formula	symmetry	functional	result
Y5SbBi4	Immm	DFT (PBEsol)	mean atomic volume 30.0 Å³/atom
cubic Ca2ZrFeO6	Fm-3m, No. 225	r2SCAN meta-GGA	density of states within about 0.2 eV of the Fermi energy 0.152 states/eV per atom; spin polarization near the Fermi level 97.22 %; maximum atom-resolved spin moment 3.384 μ_B
RhNiZn2	P4/mmm	PET-OMat-S (machine-learned potential)	second-order elastic constant C44 105.5 GPa; Poisson's ratio (Hill) 0.316; polycrystalline longitudinal sound velocity 5.160 km s⁻¹; polycrystalline transverse sound velocity 2.676 km s⁻¹; Debye temperature from elastic wave velocities 379.1 K
rhombohedral ordered Mg0.5Cd0.5S	R3m, No. 160	r2SCAN meta-GGA	energy per atom referenced to the P-4m2 structure 3.63 meV per atom